First-principles data

| Compound | Symmetry | Case | measured | Functional | Remark | Result |
|---|---|---|---|---|---|---|
| Hf3Zr2N4 | No. 12 | at 7.5 GPa | - | PBEsol | - | density of states within about 0.2 eV of the Fermi level 0.360 states/eV per atom |
| Pb2CdS3 | No. 139 | - | - | PBEsol | - | formation energy -0.52 eV/atom |
| CsZnCdBO3Cl2 | No. 146 | at 0.5 GPa | - | GLLB-SC | - | computed smallest direct gap 6.413 eV |
| indium(II) sulfide | No. 139 | at 1.5 GPa | InS (orthorhombic, Pnnm) at ambient pressure: density 5.2 g/cm³ (298 K) | HSE06 | - | lattice constant a 3.951 Å; lattice constant c 11.15 Å; density 5.606 g/cm³; mean distance to the nearest neighbour 2.502 Å; shortest distance from S to its first shell of neighbours 2.502 Å; longest distance from S to its first shell of neighbours 2.810 Å |
| Ag2SnSSe2 | No. 36 | - | - | r2SCAN | - | formation energy -0.29 eV/atom |
| ZrV3 | P4/nmm | - | - | r2SCAN | - | elastic constant C33 197.3 GPa; elastic constant C44 4.80 GPa; Poisson's ratio (Hill average) 0.429; longitudinal speed of sound in a polycrystal 5.035 km/s; transverse speed of sound in a polycrystal 1.780 km/s; elastic Debye temperature 239.5 K |
| CaMgZn2Al2 | P-3m1 | - | - | HSEsol | - | density of states within about 0.2 eV of the Fermi level 0.286 states/eV per atom |
| UReB3 | No. 194 | - | - | r2SCAN+SOC | - | density of states within about 0.2 eV of the Fermi level 0.802 states/eV per atom |
| Ca3Hg2As4 | C2/m | on the lattice of Ca3Zn2As4 | - | r2SCAN | - | bulk modulus 71 GPa |
| GST-124 | - | ultrathin sheet, +2% uniaxial strain along a shortest lattice vector, other dimensions held | - | HSE06@PBE | doubtful | electron affinity 4.67 eV |
| NbOBr2I | No. 5 | - | - | rev-vdW-DF2 | - | lattice constant a 13.57 Å; lattice constant b 3.871 Å; lattice constant c 11.78 Å; density 4.770 g/cm³; mean distance to the nearest neighbour 2.301 Å; β of the conventional cell 117.1 ° |
| Pd5P | C2/m | - | - | mBEEF | - | computed band gap 0.00 eV |